low-density amorphous InGaZnO4 (5.24 g/cm³), O atom (neighbours Ga at 1.87 Å (which has 4 O), In at 2.03 Å (5 O), In at 2.19 Å (5 O); 2.39 Å from the defect) at an O vacancy (charge +2; the missing O was bonded to 1 In and 2 Zn; nearest metals Zn at 2.2 Å, In at 2.4 Å, Zn at 3.0 Å, Ga at 3.1 Å and Ga at 3.2 Å)
functional: r2SCAN meta-GGA
remark: such values missed their lab check; a learned potential made the glass; the sign means little, as η is near 1
quadrupole coupling C_Q of ¹⁷O: -4.30 MHz
field-gradient asymmetry η: 0.98